Calculated properties

GGA-PBE predicts that TaNbMoP3 in Amm2 has a mean atomic volume of 15.5 Å³/atom.

PBEsol+D3(BJ) gives cadmium replacing silver in AgCl in R-3m (under -3% of biaxial strain in the (111) plane, 1 in 16) a calculated largest eigenvalue gap in the neighborhood of the Fermi level of 0.582 eV and a calculated energy gap between occupied and unoccupied states of 0.000 eV. Experiment gives undoped AgCl (Fm-3m) a band gap of 3.2 eV (indirect).

PBE+D3(BJ) predicts that an atomically thin sheet of PbI2 in P6_3mc (2 layers) has an energy of cleavage of 0.20 J m⁻².

MACE-MPA-0 (machine-learned potential) gives Be3LaYAs4 in P-6m2 a mean atomic volume of 23.4 Å³/atom.

PBE+D3(BJ) gives an atomically thin sheet of WMoS2Se2 in Pm (2 layers) an energy of cleavage of 0.63 J m⁻².

HSE06@PBE predicts that SnSi2O6 in C2 has a calculated largest eigenvalue gap in the neighborhood of the Fermi level of 5.222 eV and a calculated energy gap between occupied and unoccupied states of 5.222 eV.

PBE0@PBE gives an atomically thin sheet of ordered SnSe0.75S1.25 (remark: doubtful) an ionization energy of 7.15 eV.

GGA-PBE gives a (100)-oriented Ga2BAs3 surface in Imm2 (5.7 Å film) a surface formation energy of 0.63 J m⁻².

PBE+D3(BJ) predicts that indium replacing molybdenum in ordered W0.5Mo0.5Se2 in P-3m1 (1 in 6) has an a of 3.312 Å, a c-axis lattice parameter of 25.48 Å, a doped-site bond distance d_avg, averaged over the 6 nearest neighbours of 2.732 Å and a relative variation of the volume per atom of 2.057 %.

DFT-LDA predicts that an atomically thin sheet of ZrMo2O8 in P-3m1 (1 layer) has a conduction band minimum below the vacuum level of 5.87 eV.

RPBE gives a (001)-oriented rutile-type SiO2 surface (4.0 Å film) a conduction band minimum below the vacuum level of 5.04 eV. Experiment gives SiO2 (phase not stated) an electron affinity of 0.9 eV.

DFT-LDA predicts that a sheet of HfSn3Te2S6 (remark: doubtful: it includes the strain energy of another functional's geometry) has a mixing enthalpy ΔH_mix with respect to HfSn3S8 and HfSn3Te8 in the same 2D structure of 9.278 meV/atom.

r²SCAN predicts that Ag2As2S3TeSe2 in Cm (remark: doubtful: it includes the strain energy of another functional's geometry) has an E_form of 0.00 eV atom⁻¹.

DFT-LDA predicts that InScGa2O6 in R3 (remark: doubtful) has a directionally averaged hole effective mass (harmonic mean) of 1.860 mₑ.

r²SCAN gives Si3Ge5 in P-43m (remark: doubtful) a mixing enthalpy (reference states: Si and Ge, both in space group Fd-3m) of 13.61 meV/atom.

GGA-PBE predicts that a (11-20)-oriented ordered In0.5Sc0.5N surface in P3m1 (5.3 Å film) (remark: doubtful: it includes the strain energy of another functional's geometry) has a surface formation energy of 1.52 J m⁻².

r²SCAN+rVV10 gives a (11-20)-oriented ordered In0.5Ga0.5N surface in P3m1 (10.1 Å film) an ionization energy of 5.58 eV.

SevenNet-l3i5 (machine-learned potential) gives ordered Sn0.5Ge0.25Si0.25 in P3m1 a bulk elastic modulus of 54 GPa.

MACE-MPA-0 (machine-learned potential) gives SrPbZrTiO6 in I-4 an E_form of -2.92 eV atom⁻¹.

HSE predicts that an atomically thin sheet of Ge4H (with F for the outermost H) has an ionization energy of 7.41 eV.

DFT-LDA predicts that an atomically thin sheet of Sn2GeTeSe5 has an electronic density of states near the Fermi level (within about 0.4 eV) of 0.229 states/eV per atom and a mixing enthalpy ΔH_mix with respect to Sn2GeSe6 and Sn2GeTe6 in the same 2D structure of 11.77 meV/atom.

MACE-MPA-0 (machine-learned potential) predicts that Eu3LuHg2Cd2 in P-4m2 has a polycrystalline shear wave velocity of 1.497 km/s and a Debye temperature from elastic wave velocities of 162.0 K.

GGA-PBEsol gives a (10-10) film of TaMo3N4 (about 7 Å thick) an a of 2.846 Å, a unit-cell edge length b of 11.41 Å, an average nearest-neighbor distance ⟨dNN⟩ of 2.112 Å and a z_max − z_min of the atomic positions of 6.342 Å.

PBE+D3(BJ) predicts that neutral interstitial zirconium in ZrPCl in P3m1 (under +0.8% of biaxial strain in the (0001) plane, 27-atom cell) (remark: doubtful) has a net μ_spin per cell of 0.220 μ_B and a maximum site-projected spin moment of 0.020 μ_B.

GGA-PBEsol gives a (110)-oriented B2 ScAg surface in Pm-3m (7.2 Å film) a surface formation energy of 1.30 J m⁻².

GGA-PBE gives Na6Mn2C2AsPO14 in Pm (remark: doubtful: it includes the strain energy of another functional's geometry) a ΔE_mix vs. P21/m Na3MnCPO7 and P21/m Na3MnCAsO7 of 2.078 meV/atom.

vdW-DF-cx gives an atomically thin sheet of SnPtS2Se2 in Pm (1 layer) (remark: doubtful) an ionization energy of 5.93 eV.

LAK predicts that indium replacing iridium (site 1 of 3) in Ir6Pt in R-3m (16.7% In) has an electronic density of states near the Fermi level (within about 0.4 eV) of 0.941 states/eV per atom.

mBJ predicts that Ga6AlInN8 in Cm has a directionally averaged hole effective mass (harmonic mean) of 0.794 mₑ.

GGA-PBEsol gives TeSe7 in Pm-3m a mass density of 6.176 g cm⁻³, an average nearest-neighbor distance ⟨dNN⟩ of 2.838 Å, an a of 5.677 Å, an average distance from Te to its 6 nearest neighbors of 2.838 Å and an average distance from Se to its 6 nearest neighbors of 2.838 Å.

SCAN gives Pt2Te3 in C2/m an electronic density of states near the Fermi level (within about 0.4 eV) of 0.279 states/eV per atom.

GGA-PBE predicts that a neutral P vacancy (site 3 of 7) in GaAl6P7 in Cm (42-atom cell, from the pure elements) (remark: doubtful: it includes the strain energy of another functional's geometry) has an E_f of 3.74 eV.